Crystal; Space group; Case; Method; Remark; γ_surf [J m⁻²]; observed
ordered LaTe0.25S0.75; #194; (10-12) surface plane; r2SCAN; -; 0.88; -
Mg8Cd15ZnS24; #1; (-111) surface plane; r2SCAN; -; 0.49; -
Cu2ZnIn2S5; C2221; (111) surface; r2SCAN; may be polar; 0.59; -
Hf4N3; #160; (10-17) surface plane; r2SCAN+rVV10; -; 2.17; -
Os2Ir; #63; (021) surface plane; r2SCAN; -; 3.47; -
TaSe7F48; #148; (11-20) surface plane; r2SCAN+rVV10; perhaps lowered by a distortion; 0.09; -
8H-SiC; -; (0001) surface plane; r2SCAN+rVV10; may be polar; 4.47; SiC (phase not stated): mean surface energy 2.8 J/m² (ceramic)
MnFeB; #12; (001) surface plane; r2SCAN; -; 2.33; -
N2S3O; Cc; (010) surface; r2SCAN+rVV10; perhaps lowered by a distortion; 0.17; -
PbGeS2; Pmc21; (110) surface; r2SCAN+rVV10; -; 0.44; -
V3Ga2N; #213; (110) surface plane; r2SCAN+rVV10; -; 2.16; -
BaBiO2(NO3); #8; (131) surface plane; r2SCAN+rVV10; -; 0.52; -